First-principles data

- N on S's site beside a vacancy of S in the same plane in free-standing monolayer 2H-WS2: rev-vdW-DF2 (remark: not checked against measurements) charge-neutral formation energy with respect to N2 gas and α-sulfur 4.51 eV
- N on Se's site beside N on Se's site across the layer in free-standing monolayer 2H-WSe2: r2SCAN+rVV10 (remark: a lower bound, as the guest's own compounds aren't counted; not checked against measurements) formation energy of the neutral defect under W-rich conditions, with μ_N referenced to N2 gas 0.87 eV, formation energy of the neutral defect under Se-rich conditions, with μ_N referenced to N2 gas 2.49 eV
- interstitial Mo inside the layer in free-standing monolayer MoS2 (2H) under 4% biaxial tension: rev-vdW-DF2 (remark: not checked against measurements) defect formation energy in the neutral charge state, with the Mo chemical potential set by bcc Mo 2.83 eV, energy of formation when neutral, molybdenum-rich environment 2.83 eV, energy of formation when neutral, sulfur-rich environment 5.37 eV
- W_Mo in free-standing monolayer 2H-MoTe2: rev-vdW-DF2 (remark: a lower bound, as the guest's own compounds aren't counted; not checked against measurements) formation energy of the neutral defect under Mo-rich conditions, with μ_W referenced to bcc W 0.58 eV, formation energy of the neutral defect under Te-rich conditions, with μ_W referenced to bcc W 0.05 eV
- Cu_Mo in free-standing monolayer 2H-MoSe2: r2SCAN+rVV10 (remark: a lower bound, as the guest's own compounds aren't counted; not checked against measurements) E_form of the neutral defect, Mo-rich, Cu reference: fcc bulk 4.87 eV, E_form of the neutral defect, Se-rich, Cu reference: fcc bulk 2.83 eV
- h-BN (monolayer, freestanding) with O_B and an adjacent H adatom: hybrid DFT (HSE06) (remark: the same atoms are lower as another defect; depends on the cell's size; a lower bound, as the guest's own compounds aren't counted; not checked against measurements) E_f(q=0) under B-rich conditions with O and H from O2 and H2 gas, respectively 5.46 eV, E_f(q=0) under N-rich conditions with O and H from O2 and H2 gas, respectively 2.79 eV
- hydrogen interstitial embedded in the layer of an unsupported 1T-PtSe2 monolayer: r2SCAN+rVV10 (remark: not checked against measurements) E_f(q = 0), H2 gas reference 0.93 eV
- OH-for-S substitution in a free-standing octahedral (1T) HfS2 monolayer: hybrid DFT (HSE06) (remark: depends on the cell's size; a lower bound, as the guest's own compounds aren't counted; not checked against measurements) E_f(q=0) under Hf-rich conditions with O and H from O2 and H2 gas, respectively -3.98 eV, E_f(q=0) under S-rich conditions with O and H from O2 and H2 gas, respectively -1.32 eV